According to r²SCAN, praseodymium indium nitride (Pr₉In₃N₂) (P3̄m1) (remark: 4f moments left out) has a magnetic moment of 0.0 μB/atom.

At the r²SCAN level, Zr₄CN₃ (R3̄m) shows a magnetic moment of 0.0 μB/atom.

At the r²SCAN level, Ta18PdGe11 (C2) shows a magnetic moment of 0.0 μB/atom.

According to r2SCAN+rVV10, niobium iridium telluride (Nb₂IrTe₆) (P3̄1m) has a magnetic moment of 0.2 μB/atom.